Compound, Method, Remark, Result
dissociative attachment process e + Zr(O)H2 → H + Zr(O)H⁻ in the gas phase, PBE0-D3(BJ)//ωB97X-D3(BJ), not checked against measurements, thermochemical threshold energy at 0 K 1.70 eV
gas-phase dissociation GaCl3(NHMe2)⁺ (in loosely held pieces) → GaCl2(NHMe2) + Cl⁺, ωB97M-V//ωB97X-D3(BJ), not checked against measurements, dissociation energy at 0 K 8.15 eV